DFT results

We ran B3LYP-D4/C-PCM with 12 explicit outer waters on [Cu(C6H5O7)(H2O)]2− in water (roughly tetrahedral, singlet, ligand bound by 1 alcohol OH and 2 carboxyl O, protonated at coordinated alcohol O; ligand, in any protonation state: citrate) and found that its mean length of the Cu–O bonds to the ligand's carboxyl donors is 2.154 angstrom, its mean bond length from Cu to the ligand's alcohol OH is 2.245 Å, its ⟨r(Cu–OH2)⟩ is 1.990 angstrom, its number of H-bonds donated by the solute to the outer waters is 1 and its number of HOH···solute hydrogen bonds from the outer waters is 9.

We ran B3LYP-D4/C-PCM with 12 explicit outer waters on [Cu(C2H3O2)(H2O)5]⁺ in aqueous solution (octahedral, doublet, ligand bound by 1 carboxyl O; ligand, in any protonation state: acetate) and found that its mean length of the Cu–O bonds to the ligand's carboxyl donors is 2.001 angstrom, its ⟨r(Cu–OH2)⟩ is 2.186 angstrom, its number of H-bonds donated by the solute to the outer waters is 9 and its number of HOH···solute hydrogen bonds from the outer waters is 7.

When aqueous [Cu(C6H12NO4)(H2O)] (roughly tetrahedral, singlet, ligand bound by 1 alcohol OH, 1 amine N and 1 carboxyl O, protonated at alcohol O and coordinated alcohol O; ligand, in any protonation state: bicinate) is calculated with B3LYP-D4/C-PCM with 12 explicit outer waters, the mean length of the Cu–O bonds to the ligand's carboxyl donors is 2.101 angstrom, the average Cu–N(amine) bond length is 2.194 angstrom, the mean bond length from Cu to the ligand's alcohol OH is 2.242 Å, the ⟨r(Cu–OH2)⟩ is 2.022 angstrom, the number of H-bonds donated by the solute to the outer waters is 3 and the number of HOH···solute hydrogen bonds from the outer waters is 7.

We ran B3LYP-D4/C-PCM with 12 explicit outer waters on the uncharged aqueous species [Cu(C2H2O2S)(H2O)3] (square pyramidal, doublet, ligand bound by 1 carboxyl O and 1 thiol S; ligand, in any protonation state: thioglycolate) and found that its mean length of the Cu–O bonds to the ligand's carboxyl donors is 1.957 angstrom, its mean bond length from Cu to the ligand's thiol S is 2.295 Å, its ⟨r(Cu–OH2)⟩ is 2.166 angstrom, its number of H-bonds donated by the solute to the outer waters is 5 and its number of HOH···solute hydrogen bonds from the outer waters is 7.